Simulation summary

Within r2SCAN+rVV10, the reaction O-H* + Si(nBu)(OH)3 → O-Si(nBu)(OH)2* + H2O (Si(nBu)(OH)3 = butyltrihydroxysilane) on methylated a-SiO2 (SiOCH model) with 2.8 Si-CH3 and 1.4 OH per nm² (1.45 nm² surface unit cell) (remark: one patch of a glass that a learned potential made; the slab may have a lower form) is found to have a dTS(H–O) of the bond formed in the reaction of 1.01 Å, a dTS(Si–O) of the bond formed in the reaction of 2.14 Å, an O–H separation at the saddle point for the bond that breaks of 1.63 Å, a Si–O separation at the saddle point for the bond that breaks of 1.85 Å and a lower limit of the transition-state imaginary frequency of 201 cm^-1.
Within r2SCAN meta-GGA, hydrogen in an interstitial position neighboring the oxygen self-interstitial (H_i–O_i) in IGZO (InGaZnO4) in No. 10 (Ga and Zn ordered in rows, charge +1, C1 symmetry, local vibrational mode: the 2nd highest of 4, a bend or wag of H across its bond to O) is found to have a harmonic frequency ω of 1055 cm^-1, a harmonic LVM frequency ω after D-for-H substitution at the defect of 770 cm^-1 and a ¹⁸O-labelled mode wavenumber in the harmonic approximation (label replacing one ¹⁶O at 0.99 Å from the H of the defect) of 1053 cm^-1.
Within r2SCAN+rVV10//rev-vdW-DF2, Mo(CO)2(a) → Mo(CO)(a) + CO(a) on nitrogen-precovered molybdenum (321) at 10.8 N nm⁻² (1.11 nm² surface supercell) (remark: the same calculation in rev-vdW-DF2 missed its lab check on clean surfaces' barriers; the surface itself rearranges; the layer rearranges into a higher form than its reference, and a lower one may exist; the layer has a lower arrangement that the search missed; the search may have missed a lower arrangement of the layer; only an estimate, as no saddle converged) is found to have an activation energy from the adsorbed reactant of 0.80 eV.
a free-standing (110) slab of monoclinic (P21/c) HfO2 with 8 cation layers (unpassivated) was studied in r2SCAN on r2SCAN+rVV10 geometries (remark: not checked against measurements), where its surface energy (mean of both faces) equals 1.66 J m⁻², its energy measured from that of the bulk P21/c monoclinic structure equals 491.3 meV per cation and its size of the vacuum-level shift from one face to the other equals 0.00 eV.